{"compound": "low-density non-crystalline InGaZnO4 (mass density 5.24 g/cm³)", "system": "O atom (bonded to 1 In, 1 Ga and 2 Zn; 3.17 Å from the defect) at an O vacancy with one H 4.2 Å away (charge -1; as H on metal; the missing O was bonded to 2 In and 1 Zn; the metals nearest to the vacant site are In at 1.6 Å, In at 1.8 Å, Zn at 2.2 Å, Zn at 2.6 Å and In at 3.4 Å)", "method": "HSE06 on r2SCAN geometries", "remark": "such values missed their lab check; a learned potential made the glass; metals trap two of the electrons, and in HSE06 such forms are almost never as stable as charge +1", "¹⁷O NMR quadrupolar coupling parameter C_Q [MHz]": 3.26}